Computed values

Y₂Te₃ (P2₁/m, no. 11) by r2SCAN+rVV10 -> electron band mass 0.64 m_e
PbAlBaH (P3m1, no. 156) by r2SCAN+rVV10 -> Al–H nearest-neighbor distance 1.71 Å, Ba–H nearest-neighbor distance 2.73 Å, Al–Pb nearest-neighbor distance 2.76 Å